Calculated properties

Compound & Case & Functional & Remark & Result \\
\hline
methylated amorphous SiO2 as a model for SiOCH, with 2.8 Si–CH3 nm⁻² and 1.4 OH nm⁻² & reaction [C4H7O2]* + Ru(EtCp)2 → EtCp* + [C4H7O2]Ru(EtCp) (Ru(EtCp)2 = bis(ethylcyclopentadienyl)ruthenium) at a full inhibitor layer of butanoic acid (bound by nPrCOOH + OH* → C4H7O2* + H2O; 0.7 per nm²), A = 1.45 nm² per cell & HSE06-D3(BJ)//r2SCAN+rVV10 & not checked against measurements; a higher saddle may lie on the way; from a constrained structure, not a true saddle; one patch of a glass that a learned potential made; the slab may have a lower form & apparent barrier (transition state vs. separated reactants) 2.46 eV; Ea from the adsorbed state 3.23 eV \\
amorphous HfO2 with 6.7 OH/nm² & reaction O-[C5H13O2Si]* + HfCp2Me2 → O-Hf(C5H5)2Me* + [C5H13O2Si]Me* (HfCp2Me2 = bis(cyclopentadienyl)dimethylhafnium) at a full inhibitor layer of trimethoxy(propyl)silane (bound by Si(nPr)(OMe)3 + H* → SiC5H13O2* + CH4O; 2.5 per nm²), less one molecule per cell,, A = 1.19 nm² per cell & r2SCAN+rVV10 & not checked against measurements; an unconfirmed saddle; one patch of a glass that a learned potential made & apparent barrier (transition state vs. separated reactants) 1.19 eV; Ea from the adsorbed state 2.23 eV \\
amorphous Si3N4 with 4.3×10¹⁴ cm⁻² NH2 and 4.3×10¹⁴ cm⁻² NH & reaction N-H* + Hf(OiPr)4 → N-Hf(OiPr)3* + iPrOH (Hf(OiPr)4 = tetraisopropoxohafnium) at a full inhibitor layer of acetylacetone (enol) (bound by Hacac + NH2* → C5H7O2* + NH3; 3.4 per nm²), less one molecule per cell,, A = 1.16 nm² per cell & optB88-vdW//r2SCAN+rVV10 & not checked against measurements; from a constrained structure, not a true saddle; its edge-sharing tetrahedra may be unusually reactive; one patch of a glass that a learned potential made; the slab has a lower form & apparent barrier (transition state vs. separated reactants) 1.21 eV; transition-state destabilization by the inhibitor (positive if raised), inhibited minus uninhibited surface at their respective best sites 2.48 eV \\
bare W(110) & reaction Mo(MeCp)(CO)2(NO) → Mo(MeCp)(CO)(NO)* + CO* (Mo(MeCp)(CO)2(NO) = dicarbonyl(methylcyclopentadienyl)(nitrosyl)molybdenum) at a full inhibitor layer of acetylacetone (enol) (bound by Hacac → C5H7O2* + ½ H2; 2.7 per nm²), 1.48 nm² cell & r2SCAN+rVV10 & not checked against measurements; the top may be a constrained point on the way into the layer & apparent barrier (transition state vs. separated reactants) 1.81 eV; transition-state destabilization by the inhibitor (positive if raised), inhibited minus uninhibited surface at their respective best sites 8.43 eV \\
amorphous Si36F8O68 representing fluorosilicate glass (SiOF) with 7 at.% F & reaction Si-F + HCl → Si-Cl + HF of one molecule with one Si-F bond, for a single 1.58 Å bond chosen for its low-energy transition state, bond lengths at the attacked atom Si–F 1.58 Å and Si–O 1.61, 1.61 and 1.61 Å, departing F bound to 1 Si & rev-vdW-DF2 on r2SCAN+rVV10 geometries & barely checked against measurements; the glass is a bond-switching model; probably about 0.2 eV too low, to judge by coupled cluster on molecules & ΔE‡ (relative to the separated gas molecule and glass) 1.35 eV; energy barrier relative to the most stable pre-reaction complex at the bond 1.69 eV \\
amorphous Al2O3 with 7.2 OH per nm² & reaction O-H* + MoOF4 → O-MoOF3* + HF at a full inhibitor layer of acetylacetone (enol) (bound by Hacac + OH* → C5H7O2* + H2O; 3.6 per nm²), less one molecule per cell,, 1.11 nm² cell & HSE06-D3(BJ)//r2SCAN+rVV10 & not checked against measurements; one patch of a glass that a learned potential made; the slab has a lower form; the top may be a constrained point on the way into the layer & apparent barrier (transition state vs. separated reactants) -0.46 eV; transition-state destabilization by the inhibitor (positive if raised), inhibited minus uninhibited surface at their respective best sites 0.86 eV \\
clean ruthenium (0001) surface & reaction RuO4 → RuO3* + O* at a full inhibitor layer of ethanol (bound by EtOH → C2H5O* + ½ H2; 5.7 per nm²), less one molecule per cell,, A = 1.57 nm² per cell & optB88-vdW//r2SCAN+rVV10 & not checked against measurements; an unconfirmed saddle; other bonds change too; the inhibitors move aside, over an unknown barrier & apparent barrier (transition state vs. separated reactants) -4.51 eV; transition-state destabilization by the inhibitor (positive if raised), inhibited minus uninhibited surface at their respective best sites 0.06 eV \\
m-ZrO2(-111) hydroxylated with 4.5 bridging OH nm⁻² & reaction HfCp2Me2 → Hf(C5H5)2Me* + Me* (HfCp2Me2 = bis(cyclopentadienyl)dimethylhafnium), A = 1.33 nm² per cell & ωB97M-V//r2SCAN+rVV10 & r2SCAN+rVV10 missed its lab check on barriers; a lower path may exist & apparent barrier (transition state vs. separated reactants) -0.57 eV \\
bare Cu(111) & reaction [C6H6N]* + HfCpCl3 → Cl* + [C6H6N]Hf(C5H5)Cl2 (HfCpCl3 = trichloro(cyclopentadienyl)hafnium) at a full inhibitor layer of aniline (bound by aniline → C6H6N* + ½ H2; 5.4 per nm²), less one molecule per cell,, 1.48 nm² cell & r2SCAN+rVV10 & not checked against measurements; a lower path may exist & apparent barrier (transition state vs. separated reactants) 2.04 eV; Ea from the adsorbed state 2.59 eV \\
TiN(111) with θ(O) = 1 at the next N sites and θ(H) = 1/3 on top of the O & reaction O-H* + MoO2Cl2 → O-MoO2Cl* + HCl, A = 0.93 nm² per cell & optB88-vdW//r2SCAN+rVV10 & r2SCAN+rVV10 missed its lab check on barriers; the path was followed in a higher electronic state & apparent barrier (transition state vs. separated reactants) -0.36 eV \\
clean molybdenum (110) surface & reaction Mo(PhEt)2 → Mo(PhEt)* + PhEt* (Mo(PhEt)2 = bis(ethylbenzene)molybdenum) at a full inhibitor layer of butylphosphonic acid (bound by BuPO3H2 → PC4H10O3* + ½ H2; 5.9 per nm²), less one molecule per cell,, A = 1.54 nm² per cell & optB88-vdW//r2SCAN+rVV10 & not checked against measurements; a structure isn't fully relaxed; a surface atom is drawn up, over an unknown barrier; from a constrained structure, not a true saddle; its electronic state is in doubt; the inhibitors move aside, over an unknown barrier; the reference layer relaxed to a lower form & apparent barrier (transition state vs. separated reactants) 7.92 eV; Ea from the adsorbed state 8.68 eV; transition-state destabilization by the inhibitor (positive if raised), inhibited minus uninhibited surface at their respective best sites 10.85 eV \\
non-crystalline Sc2O3 & reaction Sc-O + H2O → Sc-OH + H-O of one molecule with one Sc-O bond, attack on the Sc of an ScO6 unit at one 2.02 Å bond chosen for a low saddle point, leaving O shared by 3 Sc at 98° and 123° to that bond & PBE0-D3(BJ) on r2SCAN+rVV10 geometries & barely checked against measurements; a learned potential made the glass; other bonds change too; probably about 0.2 eV too low, to judge by coupled cluster on molecules; the search is unsure in glasses with a metal; the attacked bond doesn't fully break & ΔE‡ (relative to the separated gas molecule and glass) -0.10 eV; energy barrier relative to the most stable pre-reaction complex at the bond 0.01 eV \\